Simulation summary

Compound & Symmetry & System & Method & Density of states N(E) averaged over approximately E$_{F}$ ± 0.2 eV [states/eV per atom] & DOS spin polarization near E$_{F}$ [%] & Highest spin magnetic moment among all atomic sites [μB] \\
\hline
Fe3NiB2 & Fmm2 & (110) surface, 3.6 Å film & DFT-LDA & 0.734 & -35.87 & 2.433 \\